formula	space group	method	result
cadmium technetium iodide Cd$_{2}$TcI$_{8}$	C2/m	r2SCAN+rVV10	nearest-neighbour Cd–I distance 2.71 Å; nearest-neighbour Tc–I distance 2.74 Å
barium chromium ruthenium phosphide BaCrRuP$_{2}$	I-4m2	DFT-r2SCAN	nearest-neighbour Cr–P distance 2.34 Å; nearest-neighbour Ru–P distance 2.34 Å; nearest-neighbour Ba–P distance 3.42 Å
vanadium oxide V$_{9}$O$_{17}$	P1	r2SCAN+U	nearest-neighbour V–O distance 1.71 Å
HfNiRhSn intermetallic	F-43m	DFT-r2SCAN	nearest-neighbour Hf–Ni distance 2.75 Å; nearest-neighbour Hf–Rh distance 2.75 Å; nearest-neighbour Ni–Sn distance 2.75 Å
ZrPd$_{5}$Pt$_{2}$ intermetallic	Pbam	DFT-r2SCAN	nearest-neighbour Zr–Pd distance 2.77 Å; nearest-neighbour Pd–Pt distance 2.79 Å
tetragonal HoFe4Al8	I4/mmm, tetragonal	DFT-r2SCAN	closest Fe–Fe contact distance 2.50 Å; nearest-neighbour Fe–Al distance 2.52 Å; nearest-neighbour Ho–Al distance 2.97 Å
rubidium potassium iron selenide RbKFe$_{2}$Se$_{4}$	C2	r2SCAN+rVV10	nearest-neighbour Fe–Se distance 2.35 Å; nearest-neighbour K–Se distance 3.44 Å; nearest-neighbour Rb–Se distance 3.46 Å
titanium manganese rhodium germanide TiMnRhGe	F-43m	DFT-r2SCAN	nearest-neighbour Mn–Ge distance 2.57 Å; nearest-neighbour Ti–Mn distance 2.57 Å; nearest-neighbour Ti–Rh distance 2.57 Å
LaAg4Ga8	I4/mmm	DFT-r2SCAN	closest Ga–Ga contact distance 2.64 Å; nearest-neighbour Ag–Ga distance 2.72 Å; nearest-neighbour La–Ga distance 3.26 Å
K$_{8}$(H$_{6}$TeO$_{6}$)(P$_{8}$O$_{24}$)·2H$_{2}$O	P-1	DFT-r2SCAN	nearest-neighbour H–O distance 0.97 Å; nearest-neighbour P–O distance 1.48 Å; nearest-neighbour Te–O distance 1.92 Å; nearest-neighbour K–O distance 2.58 Å
As4 Hf1 Ni2 Pd2 Zr2	Pm	DFT-r2SCAN	nearest-neighbour Ni–As distance 2.36 Å; nearest-neighbour Pd–As distance 2.50 Å; nearest-neighbour Hf–As distance 2.59 Å; nearest-neighbour Zr–As distance 2.72 Å
barium thulium telluride BaTm$_{2}$Te$_{4}$	Pnma	r2SCAN+rVV10	nearest-neighbour Tm–Te distance 3.00 Å; nearest-neighbour Ba–Te distance 3.51 Å
Ge1 Ni6 S2	I4mm	DFT-r2SCAN	nearest-neighbour Ni–S distance 2.12 Å; nearest-neighbour Ni–Ge distance 2.49 Å
GdCl$_{3}$·6H$_{2}$O	P2/c	r2SCAN+rVV10	nearest-neighbour O–H distance 0.97 Å; nearest-neighbour H–Cl distance 2.12 Å; nearest-neighbour Gd–O distance 2.37 Å
lithium niobium oxide LiNbO$_{3}$	Pbcm	DFT-r2SCAN	nearest-neighbour Nb–O distance 1.88 Å; nearest-neighbour Li–O distance 1.93 Å
Cu5MnF12	C2/m	r2SCAN+U	nearest-neighbour Cu–F distance 1.89 Å; nearest-neighbour Mn–F distance 2.02 Å